First-principles data

compound & symmetry & case & method & remark & log10 permeability in atoms/(m·s) at 100 °C & log10 permeability in atoms/(m·s) at 400 °C & log10 permeability in atoms/(m·s) at 800 °C \\
\hline
CuAl2 (copper dialuminide) & No. 140 & interstitial chlorine diffusion, in the fastest direction, along [001], under 1 bar each of HCl and H2, as if the solution stayed dilute and no compound formed & r2SCAN+rVV10 + harmonic transition-state theory on rescaled r2SCAN geometries and vibrations & not checked against measurements & -26.0 & -6.7 & 2.3 \\
W (wolfram) & No. 229 & interstitial chlorine diffusion, under 1 bar each of HCl and H2, as if the solution stayed dilute and no compound formed & r2SCAN + harmonic transition-state theory & not checked against measurements & -112.4 & -54.8 & -28.1 \\